Computed values

[PBEsol] α-cristobalite SiO2(101) slab bearing 4.9 single silanols (≡Si-OH) per square nanometer of surface, band of the torsion of OH bonded to Si (mixed with the bend of OH bonded to Zr; one mode per cell) at the reacting site before the step Zr-O-H* + Hf(NMe2)4 → Zr-O-Hf(NMe2)3* + HNMe2 (earlier: ZrCl4 binds at O-H and loses Cl as HCl, then H2O replaces the grafted group's Cl with OH, releasing HCl (three times)), supercell cross-section 1.6 nm² (remark: not checked against measurements): out-of-plane IR intensity per cell = 18 km/mol
[PBEsol] (0001)-oriented β-Si3N4 with 6.0 NH2 and 6.0 NH surface species per nm², band of the twist of CH2 bonded to two C (mixed with the rock of CH3 bonded to C; bend of CH bonded to two C and Ru; one mode per cell) at the reacting site after the step N-H* + Ru(EtCp)(dmpd) → N-Ru(EtCp)* + Hdmpd (dmpd = 2,4-dimethylpentadienyl), supercell cross-section 1.5 nm² (remark: not checked against measurements; the product may have lower forms; rough, from few k-points): in-plane IR intensity per cell (x + y) = 3.7 km/mol
[rev-vdW-DF2] Si(110):H, band of the Ge-H stretch of GeH bonded to three Si (2 modes per cell) at the reacting site before the step H* + H* → H2(g) (at two top atoms that face each other across a trough (Ge-H and Ge-H)), supercell cross-section 1.3 nm² (remark: not checked against measurements): out-of-plane IR intensity per cell = 30 km/mol